Calculated properties

Calculations on a neutral O vacancy in ZnMn2WO6 (R3) (O-rich) with r2SCAN yield a formation energy E_f of 4.59 eV.
With r2SCAN with independent particles and HSE06's gap, where absorption reaches 1 per μm, we obtain for Cu16Cd7ZnSi8S32 (Cm) (gap: HSE06, wavelength: 589, thickness: 500) a photon energy at which the absorption coefficient reaches 1 μm⁻¹ of 2.57 eV.
Calculations on Pb7Ni8TiI8O48 (P1) with HSE06 (remark: the magnetic order is undecided) yield a site magnetic moment (max.) of 1.71 Bohr magnetons, a magnetization of 0.00 T and an E(lowest non-FM order) − E(FM) of -1 meV per magnetic atom.
Calculations on the (0001) face of Bi2AsSe (R-3m) with r2SCAN+rVV10 yield a surface energy σ of 0.29 J/m².
Calculations on NpAsTe (P2_1/m) with r2SCAN+rVV10 yield a calculated band gap of 0.00 eV.
With r2SCAN, we obtain for the (110) surface of L12 Pt3Ag (Pm-3m) a surface energy σ of 1.62 J/m².
With HSEsol, we obtain for LiBa15Sn8Te24 (P1) (remark: the magnetic order is undecided) a net spin moment of 0.02 Bohr magnetons per atom.
Calculations on a neutral vacant Ga site (Vac(Ga)) in ordered Ga0.5Al0.5Sb (R3m) with PBEsol yield a change in total supercell magnetisation on introducing a vacancy of 0.00 Bohr magnetons.
Calculations on stannite copper cadmium tin sulphide with r2SCAN yield a net spin moment of 0.00 Bohr magnetons per atom.
Calculations on Th3Sn2N2 (C2/m) with r2SCAN+rVV10 yield an incompressibility of 90 GPa.
Calculations on the (0001) face of Ga3Se4 (R-3m) with r2SCAN+rVV10 yield a work function of 5.16 eV.
Calculations on Hf2NbTe2 (I4/mmm) with r2SCAN+rVV10 yield a net spin moment of 0.00 Bohr magnetons per atom.